Computed values

formula	case	method	remark	reaction energy of the ligand's uptake [eV]
fluorinated α-phase Al2O3(0001) with 10.2 F per square nanometre	reaction Al* + F* + Hhfac(g) → Al(hfac)* + HF(g) at a top Al atom (originally bonded to 3 F and 3 O), surface: rebuilt, cell area: 1.37 nm²	HSE06-D3(BJ)//r2SCAN+rVV10	not checked against measurements; the starting site has a lower form; the surface has many rebuilt forms, and lower ones may exist	-1.07